Computed values

r2SCAN+rVV10 shifted to the HSE06 gap predicts that RbGeBr2Cl (space group P4/mmm) has a refractive index at long wavelengths of 2.62, an electronic permittivity of 6.85, a refractive index at 589 nm of 2.83, a birefringence at long wavelengths of 0.408, a birefringence at 589 nm of 0.364 and an onset of direct absorption at 1 per μm of 0.78 eV.
r2SCAN+rVV10 shifted to the HSE06 gap predicts that C20H12ClFO2S (space group P-1, triclinic) has a refractive index at long wavelengths of 1.90, an electronic permittivity of 3.62, a refractive index at 589 nm of 2.00, a birefringence at long wavelengths of 0.459, a birefringence at 589 nm of 0.587 and a Abbe number of 11.
r2SCAN+rVV10 shifted to the HSE06 gap gives Ra(NH3)2(BH4)2 (space group Pnc2, orthorhombic) a refractive index at long wavelengths of 1.57, an electronic permittivity of 2.46, a refractive index at 589 nm of 1.58, a birefringence at long wavelengths of 0.000, a birefringence at 589 nm of 0.001 and a Abbe number of 54.
r2SCAN shifted to the HSE06 gap + spin-orbit coupling predicts that Cs3Pb2P7O21 (space group P-1, triclinic) has a refractive index at long wavelengths of 1.66, an electronic permittivity of 2.75, a refractive index at 589 nm of 1.68, a birefringence at long wavelengths of 0.015, a birefringence at 589 nm of 0.016 and a Abbe number of 49.
r2SCAN+U+rVV10 shifted to the HSE06 gap gives RbCoBr3 (space group P63/mmc, hexagonal) a refractive index at long wavelengths of 1.85, an electronic permittivity of 3.42, a refractive index at 589 nm of 1.89, a birefringence at long wavelengths of 0.022, a birefringence at 589 nm of 0.023 and a Abbe number of 27.
r2SCAN+U shifted to the HSE06 gap gives RbCo(SO4)2 (space group P-1, triclinic) a refractive index at long wavelengths of 1.77, an electronic permittivity of 3.15, a refractive index at 589 nm of 1.90, a birefringence at long wavelengths of 0.192, a birefringence at 589 nm of 0.311 and an onset of direct absorption at 1 per μm of 2.74 eV.
r2SCAN shifted to the HSE06 gap predicts that Ra3Cu2H8 (space group R-3m) has a refractive index at long wavelengths of 2.24, an electronic permittivity of 5.01, a refractive index at 589 nm of 2.40, a birefringence at long wavelengths of 0.007, a birefringence at 589 nm of 0.014 and a Abbe number of 9.1.
r2SCAN+rVV10 shifted to the HSE06 gap gives K4CuAuSb2 (space group C2/m, monoclinic) a refractive index at long wavelengths of 2.66, an electronic permittivity of 7.06, a refractive index at 589 nm of 3.39, a birefringence at long wavelengths of 0.636, a birefringence at 589 nm of 1.180 and an onset of direct absorption at 1 per μm of 2.06 eV.
r2SCAN shifted to the HSE06 gap predicts that Na2Pd(SO4)2 (space group P-1, triclinic) has a refractive index at long wavelengths of 1.66, an electronic permittivity of 2.76, a refractive index at 589 nm of 1.69, a birefringence at long wavelengths of 0.177, a birefringence at 589 nm of 0.210 and a Abbe number of 29.
r2SCAN shifted to the HSE06 gap predicts that Zn3FeCr8S16 (space group R3m) has a refractive index at long wavelengths of 2.72, an electronic permittivity of 7.40, a refractive index at 589 nm of 3.27, a birefringence at long wavelengths of 0.055, a birefringence at 589 nm of 0.460 and an onset of direct absorption at 1 per μm of 2.05 eV.
r2SCAN+rVV10 shifted to the HSE06 gap predicts that BaAsSe3 (space group P21/c, monoclinic) has a refractive index at long wavelengths of 2.57, an electronic permittivity of 6.62, a refractive index at 589 nm of 2.89, a birefringence at long wavelengths of 0.093, a birefringence at 589 nm of 0.085 and an onset of direct absorption at 1 per μm of 2.56 eV.
r2SCAN+rVV10 shifted to the HSE06 gap predicts that C12H11IN2S (space group Cc, monoclinic) has a refractive index at long wavelengths of 1.87, an electronic permittivity of 3.49, a refractive index at 589 nm of 1.93, a birefringence at long wavelengths of 0.413, a birefringence at 589 nm of 0.479 and a Abbe number of 19.